Computed values

r2SCAN+rVV10 run on a-Ge50Te44Sb6 (remark: a learned potential made the glass) finished: density = 5.469 g/cm³, Young's modulus = 30.7 GPa, mean coordination = 3.10, mean bond length = 2.667 Å, formation energy = 0.0818 eV/atom
r2SCAN+rVV10 run on a-SiO2-B2O3-GeO2 (molar ratio 57:21.2:21.8) (remark: a learned potential made the glass) finished: density = 2.338 g/cm³, Young's modulus = 39.8 GPa, mean coordination of the cations = 3.65, mean bond length = 1.573 Å, formation energy = -2.58 eV/atom